Calculated properties

| Crystal | Space group | System | Functional | Result |
|---|---|---|---|---|
| tetragonal ordered Zr₀.₅Ti₀.₅CuSi₂ | P4mm | - | DFT (r2SCAN) | density of states within about 0.4 eV of the Fermi level 0.395 states/eV per atom |
| Pt3Ni | P-6m2 | - | DFT (PBEsol) | density of states within about 0.4 eV of the Fermi level 1.560 states/eV per atom; spin polarisation near the Fermi level -37.14 %; largest spin moment on one atom 0.877 μB |
| orthorhombic BaLa₃In₂ | Pmc2₁ | - | MS-PBEl | density of states within about 0.4 eV of the Fermi level 1.032 states/eV per atom |
| tetragonal YFeSi | P4/nmm | - | DFT (PBEsol) | density of states within about 0.4 eV of the Fermi level 0.941 states/eV per atom |
| orthorhombic ZrMnP | Pnma | Hf(Zr), 12.5% Hf doping | hybrid DFT (HSE06) | density of states within about 0.4 eV of the Fermi level 0.371 states/eV per atom; spin polarisation near the Fermi level -3.67 %; net spin moment of the cell 18.77 μB; largest spin moment on one atom 3.036 μB |
| Co2Ni6SiGe3 | Pm | - | DFT (PBEsol) | density of states within about 0.4 eV of the Fermi level 0.625 states/eV per atom |
| rhombohedral Nb₃Mo₃AgAl | R3 | Re(Mo), 16.7% Re doping | DFT (r2SCAN) | density of states within about 0.4 eV of the Fermi level 0.912 states/eV per atom |
| orthorhombic W₂B₃ | Imm2 | V(W)× (8-fold site), 25-atom supercell | r2SCAN+SOC | density of states within about 0.4 eV of the Fermi level 0.232 states/eV per atom |
| cubic LaYAl₂ | Fm3̄m | - | DFT (PBEsol) | density of states within about 0.4 eV of the Fermi level 0.459 states/eV per atom |
| orthorhombic YZr₃N₄ | Cmmm | Hᵢ×, 32-atom supercell | DFT (LDA) | density of states within about 0.4 eV of the Fermi level 0.282 states/eV per atom |
| monoclinic Y₂AuP₂O | C2/m | F(O), 1 out of 6 | DFT (PBEsol) | density of states within about 0.4 eV of the Fermi level 0.159 states/eV per atom |
| cubic SnCoGe | F4̄3m | - | DFT (PBEsol) | density of states within about 0.4 eV of the Fermi level 0.590 states/eV per atom |